Task: estimate the LAK on r²SCAN geometries result for an O atom (bonded to 1 Ga and 3 Zn; 3.61 Å from the defect) at interstitial H (charge +1; as a hydroxyl; nearest metals Zn at 2.4 Å, Zn at 2.5 Å, Ga at 2.6 Å, Zn at 2.7 Å and Ga at 3.4 Å) in amorphous gallium zinc oxide with an atomic Ga:Zn ratio of 1:2 (remark: such values missed their lab check; a learned potential made the glass; includes a lasting rearrangement of the glass; the sign means little, as η is near 1).
Answer: quadrupole coupling C_Q of ¹⁷O 2.39 MHz

Task: estimate the HSE06 result for the La$_{Hf}$-Cu$_{i}$ associate in monoclinic hafnium dioxide (P2$_1$/c) (charge -1, spin 1/2, about C1 symmetry, nucleus: Cu with 3 O at 1.94 to 2.23 Å and 4 Hf at 2.59 to 2.77 Å, part of the defect and with the most spin) (remark: transition-metal guests' couplings missed their lab check; this charge is never the stable one; the orbital term is left out, and may be large).
Answer: axial ⁶³Cu hyperfine coupling b (A∥ = a + 2b) 40.3 MHz

Q: What does r²SCAN molecular dynamics give for the recoil ejection of MoH from the surface of initially clean Mo(110) with 10.7 H atoms added per nm² (MoH kicked as a unit along the outward surface normal, shared ligands included, 10 Mo-Mo, 2 Mo-H and 2 H-Mo surface bonds, Mo 1.06 Å below the topmost atom, 0.84 nm² supercell, T = 0 K, one 8.915 eV recoil trajectory, fragment taken as the kicked atoms with whatever ligands clung to them, less any lost)?
A: The greatest force pulling the departing fragment back is 3.44 eV/Å and the rise of the departing fragment at the greatest force is 0.48 Å.

Q: What does r²SCAN ΔSCF on r²SCAN+rVV10 geometries give for a surface O atom (bonded to Ir, and to Mo of the adsorbate; 0.8 Å above the adsorbate-free surface's top heavy atom) beside intact adsorbed MoCl5 on Ir(111), with a quarter layer of O in fcc hollows (2×2) (coverage 0.98 per nm²) (remark: its lab check passed, but had no case like this; may be in another magnetic state; at best metastable, as a reacted form is lower; a bond of the surface opens)?
A: The core-level O 1s binding energy (from the Fermi level, calibrated to one measured line) is 530.03 eV.

Q: What does ωB97M-V/SMD//B3LYP-D4 give for the aqueous oxidation of the Cd-Se bond of Cd(OH)(H2O)2-SeH (a cluster model of CdSe) by H2O2 (3 further explicit waters, etchant at 1 mol/L, a second alternative to the lowest path found, multistep oxidation) (remark: this method missed its lab check; the vibrations don't confirm a saddle; probably too high, as this functional overestimates saddles with a long O-O bond; the metal has fewer neighbors than in many solids, so may react far more easily than its film; the metal may hold too few waters; ωB97M-V's barriers on metals are below measured ones)?
A: The Gibbs energy barrier at 25 °C (largest rise from the reactants or any minimum reached first) is 125.5 kJ/mol.

Task: estimate the r²SCAN result for a free-standing 1.35 nm diameter [2-1-10] nanowire of Al$_3$Ir (P6$_3$/mmc) (Al$_{30}$Ir$_{10}$ per period, 40 atoms in total) (remark: not checked against measurements).
Answer: excess energy over the bulk crystal (0 K) 0.483 eV/atom and excess energy per nominal surface area (0 K) 1.71 J/m²

Task: estimate the r²SCAN-D4/SMD//B3LYP-D4 result for the aqueous oxidation of the Si-H bond of SiH(NH2)2-H (a cluster model of hydrogen-rich nitride or polysilazane) by HO2⁻ (3 further explicit waters, etchant at 1 mol/L, multistep oxidation) (remark: this method missed its lab check).
Answer: Gibbs energy of the reactant complex relative to the separated reactants (25 °C) 9.5 kJ/mol, Gibbs energy of the first transition state relative to the separated reactants (Si-O forms and H transfer, 25 °C) 30.4 kJ/mol, Gibbs energy of the first intermediate relative to the separated reactants (adduct, 25 °C) 11.5 kJ/mol, Gibbs energy of the second transition state relative to the separated reactants (H transfer, 25 °C) 16.1 kJ/mol, Gibbs energy of the second intermediate relative to the separated reactants (adduct, 25 °C) -11.2 kJ/mol and Gibbs energy of the third transition state relative to the separated reactants (Si-O forms and 2 H transfers, 25 °C) 44.4 kJ/mol

Q: What does G0W0@ωB97X-D3(BJ)//ωB97X-D3(BJ) give for gaseous GeH2(NMe3) (name: dihydrido(trimethylamine)germanium) (remark: not checked against measurements)?
A: The binding energy of occupied level 10 (counted from the highest, with levels of like energy grouped) is 20.8 eV, the binding energy of occupied level 11 (counted from the highest, with levels of like energy grouped) is 23.8 eV and the binding energy of occupied level 12 (counted from the highest, with levels of like energy grouped) is 29.8 eV.

Q: What does r²SCAN give for Ru (Fm-3m) (in uniaxial strain normal to (111), lateral lattice held) (remark: not checked against measurements; run without spin, though a magnetic state lies lower at the highest stress; in r2SCAN an instability sets in before the peak)?
A: The ideal strength in uniaxial strain (first peak of the true stress) is 54.3 GPa, the engineering tensile strain at the peak stress is 18 % and the ratio of the ideal strength to the longitudinal modulus is 0.081.

Q: What does r²SCAN give for Mg$_{i}$ diffusion in molybdenum hemicarbide (Mo$_2$C) (Pbcn) (a < c < b) (remark: not checked against measurements)?
A: The migration barrier (along [001]) is 0.83 eV, the migration barrier (in all three dimensions) is 1.75 eV and the solution energy at the highest saddle (against bulk Mg) is 6.48 eV.

Q: What does r²SCAN give for interstitial Mg in amorphous Si$_4$O$_5$N$_2$ (charge 0 e, most stable site in each amorphous cell, cell-averaged) (remark: a learned potential made the glass)?
A: The Bader charge of Mg is 1.75 e and the net spin moment is 0.0 μB.

Q: What does optB88-vdW//rev-vdW-DF2 give for Ni(CH$_2$CHCH$_2$)$_2$* → Ni(CH$_2$CHCH$_2$)* + CH$_2$CHCH$_2$* on the (110) face of NiAl, Al/Ni-terminated, with 6.4 CH$_3$ nm⁻² preadsorbed (cell cross-section 0.94 nm^2) (remark: the same calculation in rev-vdW-DF2 missed its lab check on clean surfaces' barriers; the barrier may be far too high, as the path may not begin at the reactant's lowest pose; the layer rearranges into a higher form than its reference, and a lower one may exist)?
A: The activation barrier from the adsorbed reactant is 1.25 eV and the energy of the transition state relative to the gas-phase reactant is 0.45 eV.

Q: What does harmonic transition-state theory on RPBE//rev-vdW-DF2 give for the reaction AlH3(N(CH3)3)* → AlH2(N(CH3)3)* + H* on Al-terminated RuAl(100) precovered with 2.5 Me-amd per nm² (1.61 nm² cell, Me-amd: N,N'-dimethylacetamidinate) (remark: any barrier to entering the layer is left out; may be too fast, as any rise to the separated fragments isn't counted)?
A: The log10 of the reaction probability per collision from the gas (300 °C, if the layer doesn't block it) is -13.8.

Q: What does PBE0-D3(BJ)//ωB97X-D3(BJ) give for the electron-impact appearance of GeF⁺ from gaseous GeF(hmds), with neutral hmds and 2 e⁻ as co-products (hmds: bis(trimethylsilyl)amido) (remark: not checked against measurements)?
A: The thermochemical threshold energy at 0 K is 11.51 eV.

Q: What does binary-encounter-Bethe (BEB) theory on G0W0 levels//ωB97X-D3(BJ) give for gaseous VO(OMe)2 (name: dimethoxooxovanadium) (remark: not checked against measurements)?
A: The peak total electron-impact ionization cross section is 14.8 Å² and the electron energy at the peak of the ionization cross section is 87 eV.

Q: What does HSE06 give for hydrogen interstitial close to the amorphous La$_2$O$_3$/amorphous SiO$_2$ interface (d = 3.1 Å from interface 1 (a-La$_2$O$_3$ side), La_1O_1 neighbour shell at q = +1, La_3 at q = -1, E$_F$ = E$_V$ of a-La$_2$O$_3$, H$_2$ molecule reservoir) (remark: one site in one model; the H stays a proton, with its electrons on the stack's own atoms; not checked against measurements)?
A: The formation energy (charge 0) is 1.01 eV.